First-principles data

Crystal & Symmetry & Functional & Re εr at 633 nm wavelength & Imaginary permittivity ε″ at 633 nm \\
\hline
MgHf2Au2 & P4/mbm & DFT (r2SCAN) & -3.6 & 22 \\
ScPtZnIn & F-43m & DFT (r2SCAN) & -4.4 & 14 \\
Rh2B & Pnma & DFT (r2SCAN) & -6.5 & 27 \\
LaYNi2Ga2 & P-3m1 & DFT (r2SCAN) & -6.3 & 14 \\
Ca5Zn4Sn & P4/mmm & DFT (r2SCAN) & -5.3 & 10 \\
Sr2Au3P & Pmm2 & DFT (r2SCAN) & 1.7 & 7.2 \\
Mg3Pd12Ag & P4/mmm & DFT (r2SCAN) & -8.5 & 16 \\
Ti7TaC8 & Fm-3m & DFT (r2SCAN) & 9.0 & 17 \\
ordered Zr2Se2.5S0.5 & C2/m & DFT (r2SCAN) & 2.5 & 19 \\
Zr2Mo & C2/m & DFT (r2SCAN) & 3.9 & 22 \\
Pd8Cu2Si & C2/m & DFT (r2SCAN) & -7.7 & 22 \\
Au2InSn2 & P2_1/m & DFT (r2SCAN) & -25 & 26 \\
Ni2PdGe4 & R-3m & DFT (r2SCAN) & -2.3 & 18 \\
Ba5Si6 & Cmmm & DFT (r2SCAN) & 7.0 & 8.9 \\
CaPd4Al8 & I4/mmm & DFT (r2SCAN) & -2.8 & 14 \\
Ni3Cu2Zn4 & C2/m & DFT (r2SCAN) & -7.9 & 13 \\
SrMgAlSn2 & I-4m2 & DFT (r2SCAN) & 4.7 & 21 \\
La2Au6Si3 & P-62m & DFT (r2SCAN) & -2.2 & 13 \\
SrAgSi2 & Cmcm & DFT (r2SCAN) & 0.64 & 13 \\
BaCu2Ge & Pmmn & DFT (r2SCAN) & 0.09 & 18 \\
Zr6Rh5Pd & Immm & DFT (r2SCAN) & -4.8 & 8.7 \\
MgPd6Te2 & P-62m & DFT (r2SCAN) & 2.0 & 25 \\
ScZrPt2 & Amm2 & DFT (r2SCAN) & 1.4 & 15 \\
VNiZn2 & P4/mmm & DFT (r2SCAN) & 4.5 & 23 \\
TiZnSn & Amm2 & DFT (r2SCAN) & 6.4 & 21 \\
ordered W0.5Mo0.5Ge2 & P4/mmm & DFT (r2SCAN) & 34 & 32 \\
Sr2Au3ZnSn4 & P-4m2 & DFT (r2SCAN) & 1.4 & 17 \\
La3Mg2Ga & Cmmm & DFT (r2SCAN) & -5.4 & 21 \\
Mg3Rh4Si & R-3m & DFT (r2SCAN) & -3.8 & 16 \\
HfPt9Zn2 & P4/mmm & DFT (r2SCAN) & 12 & 27 \\
Nb2RhAu & P4/mmm & DFT (r2SCAN) & -8.0 & 28 \\
Zr6Ru5Zn & Immm & DFT (r2SCAN) & 4.6 & 23 \\